| formula | symmetry | method | result |
|---|---|---|---|
| tetragonal LiAl4InS4Se4 | P-42m, #111 | PET-OMAD-S (machine-learned potential) | C44 18.73 GPa; ω_max(Γ) of the simulation cell 467.6 cm-1; ΔE_mix vs. P-42m LiIn5S4Se4 and P-42m LiAl5S4Se4 -11.64 meV per atom; Poisson's ratio (Hill) 0.283 |
| rhombohedral NiCuAl2 | R3m, #160 | MACE-MPA-0 (machine-learned potential) | C44 45.13 GPa; Poisson's ratio (Hill) 0.343; aggregate compressional wave velocity VP 5.615 km/s; polycrystalline transverse sound velocity 2.745 km/s; elastic Debye temperature θD 385.2 K |